Formula  Symmetry  System  Method  Result
monoclinic La8Ru2C  C2/m, monoclinic  -  DFT-r2SCAN  ruthenium electric field gradient (V_zz) -9.60 ×10²¹ V/m²; EFG asymmetry parameter η at the Ru site 0.19; abs(C_Q) for Ru 107 MHz; max. NQR freq. (Ru) 31.8 MHz; carbon electric field gradient (V_zz) 0.18 ×10²¹ V/m²; EFG asymmetry parameter η at the C site 0.06
hexagonal Y3AgAu2In3  P-62m, hexagonal  -  DFT-r2SCAN  gold electric field gradient (V_zz) 15.8 ×10²¹ V/m²; EFG asymmetry parameter η at the Au site 0.00
monoclinic La4AuO7  C2/m, monoclinic  -  DFT-r2SCAN  gold electric field gradient (V_zz) 45.6 ×10²¹ V/m²; EFG asymmetry parameter η at the Au site 0.13; abs(C_Q) for Au 602 MHz; max. NQR freq. (Au) 302 MHz
rhombohedral BaLa2Ru  R3m, rhombohedral  -  DFT-r2SCAN  barium electric field gradient (V_zz) 2.92 ×10²¹ V/m²; EFG asymmetry parameter η at the Ba site 0.00; abs(C_Q) for Ba 16.7 MHz; max. NQR freq. (Ba) 8.35 MHz; ruthenium electric field gradient (V_zz) -4.75 ×10²¹ V/m²; EFG asymmetry parameter η at the Ru site 0.00
triclinic ZnVP2O7  P-1, triclinic  -  r2SCAN + SOC  orbital contribution to the V magnetic moment with spins oriented along [1 0.14 −0.65] -0.028 μ_B; orbital contribution to the V magnetic moment with spins oriented along [−0.27 1 0.04] -0.028 μ_B
tetragonal BaHfIr  P4/nmm, tetragonal  -  DFT-r2SCAN  abs(C_Q) for Hf 1252 MHz; max. NQR freq. (Hf) 268 MHz; iridium electric field gradient (V_zz) 2.43 ×10²¹ V/m²; EFG asymmetry parameter η at the Ir site 0.00; abs(C_Q) for Ir 47.9 MHz; max. NQR freq. (Ir) 24.0 MHz
paraelectric antimony sulfoiodide  Pnma, orthorhombic  -  vdW-DF-cx, Reuss's bound, as under hydrostatic pressure  K_0 21 GPa
HfZrAu  I4mm  -  DFT-r2SCAN  gold electric field gradient (V_zz) -23.5 ×10²¹ V/m²; EFG asymmetry parameter η at the Au site 0.00; abs(C_Q) for Au 311 MHz; max. NQR freq. (Au) 156 MHz
cubic barium indium niobate (Ba2InNbO6)  Fm-3m, cubic  In-on-Ba antisite defect  r2SCAN with HSE06 band edges  ZPL energy for hole capture by the 0 charge state 2.73 eV; reorganisation energy λ for hole capture by a centre of charge 0 1.51 eV; average phonon energy ⟨ħω⟩ for hole trapping at a defect of charge 0 31 meV; Huang–Rhys factor (lower bound) for hole capture in the 0 charge state 48.1; classical barrier for nonradiative hole capture in charge state 0 0.25 eV; PL band maximum ħω_max for radiative capture of a VBM hole in charge state 0 1.22 eV
orthorhombic Ca5NbN4F2  Amm2, orthorhombic  -  DFT-r2SCAN  net spin moment 0.00 μB/atom
monoclinic CuP2S6  C2/c, monoclinic  -  DFT-r2SCAN  elastic constant C46 0.5 GPa
P-6m2 GaSe(0001) on F-43m BP(111)B  -  -  r2SCAN+rVV10 with HSE06 band edges  valence band offset E_v(GaSe) − E_v(BP) -0.08 eV; conduction band offset E_c(GaSe) − E_c(BP) -0.25 eV